DFT results

| compound | system | method | remark | kinetic energy (KE) of the substrate atoms at a simulation time of 37.6 fs [eV] | kinetic energy (KE) of the substrate atoms at a simulation time of 46 fs [eV] | kinetic energy (KE) of the substrate atoms at a simulation time of 130.5 fs [eV] | kinetic energy (KE) of the substrate atoms at a simulation time of 256.5 fs [eV] | kinetic energy (KE) of the substrate atoms at a simulation time of 424.5 fs [eV] | kinetic energy (KE) of the substrate atoms at a simulation time of 550.5 fs [eV] |
|---|---|---|---|---|---|---|---|---|---|
| F/Si(100)-(2×1) (two F per dimer, one on each atom) | one impact of a neutral 25 eV Ar atom, incident along the normal, aimed at a point 0.1 Å from the middle of the widest gap between the top atoms, on a line that passes 1.89 Å from Si 1.2 Å below the top and 0.15 Å from Si 2.5 Å below the top, slab at 0 K, depths below the host's highest atom, negative above it | r2SCAN molecular dynamics | one trajectory, not a mean | 0.57 | 5.66 | 4.29 | 5.75 | 3.78 | 2.40 |